Crystal  Case  Functional  Remark  Free energy of the pre-reaction complex with respect to the isolated reactants at 25 °C [kJ/mol]  G_rel of the 1st TS (forming Si–F bond, 25 °C, zero at separated reactants) [kJ/mol]  Relative free energy ΔG of the adduct IM1 at 25 °C (separated reactants taken as zero) [kJ/mol]  ΔG(IM2) relative to isolated reactants (adduct, T = 25 °C) [kJ/mol]  ΔG(separated reactants → Si-O cleavage TS3) at 25 °C [kJ/mol]  G(product complex) − G(separated reactants) at 25 °C [kJ/mol]
the aqueous cleavage of the Si-O bond of Si(OSiH3)(OH)2-OSiH3 (a cluster model of SiO2) by HF2⁻  6 further explicit waters, etchant at 1 mol/L, associative path  PBE0-D3(BJ)/SMD//B3LYP-D4  this method missed its lab check  11.0  45.9  38.9  42.2  43.3  13.9